## N-doped amorphous In-Ga-O (one N_O, In:Ga = 2:1), n-type limit (E_F at the CBM), ½N2 and ½O2 reservoirs, O site with pre-defect bonds to In of 2.12, 2.15, 2.24 and 2.26 Å
r²SCAN results
remark: a learned potential made the glass; not checked against measurements, and a related check on crystals missed; a single hole may be bound too weakly; one site in one model
formation energy in charge state 0: 4.39 eV

## α-quartz SiO2(0001) with a geminal silanol density of 9.7 nm⁻², surface O atom (bonded to Si, and to Hf of the adsorbate; accepting an H bond from O; 0.3 Å above the adsorbate-free surface's top heavy atom) beside reacted Hf(NEtMe)4 (turned into C12H33HfN4 (with H from the slab, on O)), adsorbed at an areal density of 0.70/nm²
r²SCAN ΔSCF on r²SCAN+rVV10 geometries results
remark: its lab check passed, but had no case like this; other products may be lower
O 1s binding energy (referenced to the vacuum level of the adsorbate-free surface, calibrated to one measured line): 536.15 eV
O 1s core-level shift with respect to the substrate line: -1.85 eV
O 1s XPS shift due to initial-state effects, measured from the substrate's own peak: -1.15 eV
O 1s final-state shift vs. the substrate line: -0.70 eV

## one Fe atom on free-standing monolayer 1H-WSe2 with a vacancy of one W and three of its Se neighbours (cut from the upper face)
r²SCAN+rVV10 results
remark: not checked against measurements; the top is a crossing of two electronic states; assumes that the spin changes freely; leaving the opening costs more
ΔE‡ for downward passage through the sheet, relative to the landing site on the upper face: 0.25 eV
E_a for penetration of the sheet from below, from the landing site: 0.10 eV

## germanium (Ge) [Fd-3m], isobaric, 4 GPa hydrostatic pressure
RPBE results
lattice parameter a: 5.693 angstrom

## polar orthorhombic (Pca21) Hf0.5Zr0.5O2 with Sc on 6.25% of the cation sites and compensating vacancies on 1.56% of the O sites, stress-free, one quasi-random Hf15Zr15Sc2O63 cell, uniform polarization reversal with the polar and spacer layers swapping roles
r²SCAN+rVV10 results
mean anion displacement relative to the cations: 0.540 angstrom
effective charge of an anion over its travel: -1.96 e

## Si(111) with one Br bonded to every outermost Si atom, etch step (*Si)2SiBr2 → the surface without it + SiBr2(g) (SiBr2 leaving; once the site has reacted with 1 HBr), lateral cell area of 1.15 nm²
HSE06-D3(BJ)//r²SCAN+rVV10 results
remark: r2SCAN+rVV10 missed its lab check on desorption; includes the strain of a crowded layer; other bonds change too
reaction energy with the separated products as the final state: 1.33 eV
ΔE_des of the gaseous product: 0.65 eV

## the aqueous cleavage of the Si-O bond of Si(OH)2-O in the ring Si(OH)2O(SiH2O)2 (a cluster model of strained SiO2) by F⁻, 3 further explicit waters, etchant at 1 mol/L, associative path
ωB97M-V/SMD//B3LYP-D4 results
remark: this method missed its lab check; the change with temperature is unreliable
Gibbs free energy barrier at 80 °C (largest rise from the reactants or any preceding minimum): 55.6 kJ/mol
log10 of the per-bond transition state theory rate in s⁻¹ at 80 °C in 1 M etchant: 4.7

## a-InGaO (In:Ga = 1:1), O atom (bonded to 2 In and 1 Ga; to 3 In and 1 Ga without the defect; 3.78 Å from the defect) at interstitial H (charge -1; as a hydroxyl; nearest metals Ga at 2.4 Å, In at 2.6 Å, In at 2.7 Å, Ga at 2.8 Å and Ga at 2.9 Å)
r²SCAN results
remark: such values missed their lab check; a learned potential made the glass; the structure isn't a minimum in HSE06; metals trap two of the electrons, and in HSE06 such forms are almost never as stable as charge +1; includes a lasting rearrangement of the glass; the sign means little, as η is near 1
¹⁷O C_Q: -2.81 MHz
electric-field-gradient (EFG) asymmetry η: 0.96

## InGaZnO4 in the amorphous phase, O atom (neighbours Ga at 1.84 Å (which has 4 O), Zn at 1.95 Å (4 O), In at 2.07 Å (5 O)), quenched structure 2, no defects, broadening of 1 eV, energy axis shifted so the ZnO peak matches experiment
LAK with a full core hole on r²SCAN geometries results
remark: such values missed their lab check; a learned potential made the glass
O K-edge XANES onset energy at σ = 0.25 Mb: 531.89 eV
centre of gravity of the oxygen K-edge X-ray absorption spectrum over 528–548 eV: 538.80 eV
E_peak (O K-edge XAS, peak 1 of 4): 534.6 eV
O K-edge absorption peak energy (2nd of 4 peaks): 537.9 eV
energy of the 3rd of 4 absorption maxima at the oxygen K edge: 543.9 eV
O K-edge NEXAFS peak position (4th of 4): 547.2 eV

## the coincidence interface of Mo(110) with Si-terminated 3C-SiC(111), matched at 6:5 surface cells, rotated by 19.5°, SiC strained by 2.3% and 0.2%
RPBE results
remark: not checked against measurements; an idealized interface; its electronic or magnetic state is unsure
work of cleaving inside the Mo, leaving its interfacial layer attached: 5.27 J/m²

## third transition state in the aqueous cleavage of the Si-N bond of Si(OH)3-NHCH3 (a cluster model of SiCN) by F⁻, 3 further explicit waters, etchant at 1 mol/L, associative path; at this point: H transfer
ωB97M-V/SMD//B3LYP-D4 results
Wiberg bond index of the Si–N bond to the leaving group: 0.38
IAO partial charge of the central Si: 1.87 e
IAO charge q(N) of the leaving atom: -0.61 e

## 3C-SiC (space group F-43m) with 1.56% of the C atoms replaced by P (7.6×10²⁰ cm⁻³), periodically doped with neutral impurities, r2SCAN cell parameters from before doping, excluding SOC
HSE06 on r²SCAN geometries results
remark: not checked against measurements
free-electron-to-donor ratio n/N_D: 1
calculated host E_g without dopants: 2.223 eV

## gas-phase ion-pair formation e⁻ + Sn(OH)(dmamp) → Sn(OH)⁻ + dmamp⁺ (rearranged) + e⁻, dmamp: 1-dimethylamino-2-methyl-2-propoxo
PBE0-D3(BJ)//ωB97X-D3(BJ) results
remark: not checked against measurements
0 K thermochemical limit for the reaction: 7.91 eV

## bare C54 TiSi2(001) surface, reaction MoCl5 → MoCl4* + Cl* at a full inhibitor layer of acetic acid (bound by AcOH → C2H3O2* + H*; 3.2 per nm²), less one molecule per cell,, lateral cell area: 1.57 nm²
optB88-vdW//r²SCAN+rVV10 results
remark: not checked against measurements; the slab has a lower form
ΔE_TS (vs. separated reactants): -4.13 eV
E_TS(inhibited) − E_TS(uninhibited), each at its best site: 2.67 eV
ΔE, separated reactants → adsorbed products: -4.73 eV

## a-InZnO (In:Zn = 1:1), O atom (bonded to 2 In and 2 Zn; 3.56 Å from the defect) at an O vacancy holding one H (charge +1; as H on metal; the missing O was bonded to 1 In and 3 Zn; nearest metals Zn at 1.7 Å, In at 2.2 Å, Zn at 2.4 Å, Zn at 2.5 Å and In at 3.3 Å)
r²SCAN results
remark: such values missed their lab check; a learned potential made the glass
¹⁷O C_Q: 2.61 MHz
electric-field-gradient (EFG) asymmetry η: 0.02

## bare NiAl(110), surface Ni atom (bonded to 6 Al and 4 Ni, and to W of the adsorbate; 0.2 Å below the adsorbate-free surface's top heavy atom) beside reacted WF6 (split into F5W (on Al and Ni) and F (on Al)), coverage 1.08 per nm²
RPBE ΔSCF on r²SCAN+rVV10 geometries results
remark: its lab check passed, but had no case like this; other products may be lower
binding energy of the Ni 2p3/2 photoemission line (zero at the Fermi level, calibrated using one measured line): 853.44 eV
Ni 2p3/2 core-level shift with respect to the substrate line: 0.56 eV

## alpha-Al2O3 [R-3c], As on Al's site, charge -1, spin 1/2, about C3 symmetry, nucleus: As with 3 O at 1.98 Å, part of the defect and with the most spin
DD-PBE0 on HSE06 geometries results
remark: the isotropic part lacks core polarization
Fermi contact hyperfine constant of ⁷⁵As: -371 MHz
⁷⁵As dipolar hyperfine coupling A_dip (A∥ = A_iso + 2A_dip): 338 MHz

## the reaction CH3C(CH2)N* → CH2C(CH2)N* + H* on Al-terminated θ-CuAl2(001)
r²SCAN+rVV10//rev-vdW-DF2 results
remark: not checked against measurements; the surface itself rearranges
ΔE of reaction with adsorbates at infinite separation: -0.02 eV

## gaseous WO(NH2)⁺, triplet, cation of: amidooxotungsten
B2GP-PLYP-D3(BJ)//ωB97X-D3(BJ) results
remark: the singlet is spin-contaminated, so the true gap may differ much; a ground state's spin is unsure
electronic energy difference (singlet minus triplet): 0.15 eV

## the gas-phase dissociative electron attachment e⁻ + WSCl → WS + Cl⁻
PBE0-D3(BJ)//ωB97X-D3(BJ) results
remark: not checked against measurements; a ground state's spin is unsure
0 K thermochemical limit for the reaction: 1.41 eV

## a-Si3N4 with an areal density of 4.3 per nm² for NH2 and 4.3 per nm² for NH, reaction [C2F3O2]* + Mo(CO)6 → [C2F3O2]Mo(CO)5* + CO at a full inhibitor layer of CF3COOH (bound by CF3COOH + NH2* → C2O2F3* + NH3; 3.4 per nm²), less one molecule per cell,, at a gas pressure of 10 Pa, in a 1.16 nm² simulation cell
transition-state theory on r²SCAN+rVV10 results
remark: not checked against measurements; its edge-sharing tetrahedra may be unusually reactive; one patch of a glass that a learned potential made; the slab has a lower form; with estimated vibrations
Arrhenius parameter E_a for the rate constant from the adsorbed state at 250 °C: 1.46 eV
log₁₀ of the Arrhenius prefactor for the surface reaction starting from the adsorbed state, in s⁻¹, at 250 °C: 12.9
log10[k(250 °C)/s⁻¹] for the adsorbed precursor state reacting: -1.2
log10 of the rate constant of the reverse reaction in s⁻¹ at 250 °C: 8.2
Arrhenius-form activation energy for release of the gaseous product from the surface at 250 °C: 0.15 eV
log10 of the attempt frequency for desorption of the volatile product in s⁻¹ at 250 °C: 14.4

## Ag_Si substitutional defect at the (112) symmetric [1-10]-tilt grain boundary in C11b MoSi2, segregation site: most open Si, boundary area per solute atom = 0.82 nm²
r²SCAN results
remark: not checked against measurements
segregation energy from substitutional solution in the MoSi2 bulk (negative when the solute is bound): -0.79 eV

## fourth transition state in the aqueous cleavage of the Si-O bond of Si(CH(CH3)2)(OH)2-OSiH3 (a cluster model of a low-k film or a silane's monolayer) by HF with H3O⁺, 3 further explicit waters, etchant at 1 mol/L, its parts already together, associative path; at this point: Si-O breaks
B3LYP-D4/C-PCM results
Si–O_LG distance (LG: leaving group): 2.289 angstrom
unsigned wavenumber of the imaginary mode: 114 1/cm

## La/Sc co-doped o-HfO2 (nonpolar Pbcn, 6.25 cation% La, 6.25 cation% Sc, 3.12% of O sites vacant for charge compensation), σ = 0, single SQS configuration, Hf28La2Sc2O62
r²SCAN results
remark: not checked against measurements
shortest edge length of the pseudo-cubic unit cell: 4.946 angstrom
intermediate-length cell edge in the pseudocubic setting: 5.242 angstrom
longest cell edge in the pseudocubic setting: 5.705 angstrom